First-principles data

| Formula | Space group | Case | Method | Remark | Result |
|---|---|---|---|---|---|
| hexagonal diamond Si | P63/mmc | +3% shear strain between [1-100] and [0001] | r2SCAN meta-GGA | - | lowest optical phonon at the zone centre (negative if imaginary) 108.8 cm⁻¹ |
| orthorhombic molybdenum monoboride | - | +2.4% biaxial strain in the (100) plane | DFT (PBEsol) | - | lowest optical phonon at the zone centre (negative if imaginary) 196.3 cm⁻¹ |
| YNi3Si2 | Cmmm, no. 65 | - | DFT (PBEsol) | - | lowest optical phonon at the zone centre (negative if imaginary) 146.1 cm⁻¹; electron-phonon coupling constant λ 0.338; electrons' mean free path at 300 K 6.602 nm |
| SrSnF6 | Fm-3m | - | DFT-LDA | - | lowest optical phonon at the zone centre (negative if imaginary) -31.23 cm⁻¹; mean electronic relative permittivity 1.889; long-wavelength refractive index (mean over directions) 1.374; birefringence (extraordinary less ordinary index) 0.000 |
| LaNiO4 | P-1, no. 2 | +2% uniaxial strain along [001], other dimensions held | DFT (PBEsol) | - | lowest optical phonon at the zone centre (negative if imaginary) 98.57 cm⁻¹ |
| Ge2S3Se | Pm | -1% biaxial strain in the (100) plane | r²SCAN+rVV10 | - | lowest optical phonon at the zone centre (negative if imaginary) 102.9 cm⁻¹ |
| AuAgCl6 | R-3, no. 148 | - | DFT-LDA | - | lowest optical phonon at the zone centre (negative if imaginary) 52.30 cm⁻¹ |
| KCuC2 | P42/mmc, no. 131 | - | DFT (PBEsol) | - | lowest optical phonon at the zone centre (negative if imaginary) 43.03 cm⁻¹ |
| SrSnH6 | Fm-3m | - | HSE06 hybrid DFT | - | lowest optical phonon at the zone centre (negative if imaginary) -136.6 cm⁻¹ |
| V3Mo3Ge2Si | P-62m, no. 189 | - | DFT (PBEsol) | - | lowest optical phonon at the zone centre (negative if imaginary) 96.36 cm⁻¹; resistivity from phonons at 300 K (in the basal plane) 183.8 μΩ cm; resistivity from phonons at 300 K (along c) 55.33 μΩ cm; electron-phonon coupling constant λ 0.522; electrons' mean free path at 300 K 2.450 nm |
| Ca2CdSnN | P4/mmm, no. 123 | - | DFT (PBEsol) | - | lowest optical phonon at the zone centre (negative if imaginary) 57.92 cm⁻¹ |
| In7P3As3Sb | R3m, no. 160 | - | r2SCAN meta-GGA | metallic, and in good metals electrons carry most of the heat; the lattice part leaves out scattering by electrons, so may be too high | lowest optical phonon at the zone centre (negative if imaginary) 24.99 cm⁻¹; mean lattice thermal conductivity at 300 K 13.32 W/(m K); lattice thermal conductivity across the c axis at 300 K 14.45 W/(m K); lattice thermal conductivity along the c axis at 300 K 11.08 W/(m K); mean lattice thermal conductivity at 300 K with a single isotope of each element 13.36 W/(m K) |